DFT results

formula & space group & theory & energy of formation [eV per atom] \\
\hline
V-phase Mg$_2$Cu$_6$Al$_5$ & - & r²SCAN & -0.26 \\
KCuPO$_4$ & No. 4 & r²SCAN & -2.00 \\
SrCoRuO$_6$ & No. 149 & r2SCAN+U & -1.56 \\
Fr$_4$As$_2$O$_5$ & No. 8 & r2SCAN+rVV10 & -1.67 \\
Mg$_2$Ag$_3$Ga & No. 65 & r²SCAN & -0.13 \\
CsCuSc$_2$S$_4$ & No. 63 & r²SCAN & -1.70 \\
K$_3$Ca$_2$OsO$_6$ & No. 12 & r²SCAN & -2.10 \\
AgScZrSe$_4$ & No. 74 & r2SCAN+rVV10 & -1.40 \\
Rb$_3$Na$_2$RhF$_9$ & No. 164 & r²SCAN & -2.62 \\
Cu$_6$MgOF$_{11}$ & No. 1 & r²SCAN & -1.92 \\
Sc$_2$Ni$_4$ZnGe$_3$ & No. 115 & r²SCAN & -0.56 \\
MgTi$_2$Pd$_9$ & No. 123 & r²SCAN & -0.62 \\
Mg$_3$Cu$_4$Al$_2$ & No. 12 & r²SCAN & -0.13 \\
Sc$_2$Bi & No. 129 & r²SCAN & -0.66 \\
BaIn$_2$Te$_4$ & No. 97 & r2SCAN+rVV10 & -0.95 \\
Ba$_3$NiRuSbO$_9$ & No. 164 & r2SCAN+U & -2.25 \\